NbMo [No. 65], (1 0 0) slab, thickness t = 6.5 Å by DFT-PBE → surface energy per unit area 3.14 J/m²
CdCoF4 [Cmmm], (010) surface, 6.9 Å film by RPBE → electron affinity (EA) 4.94 eV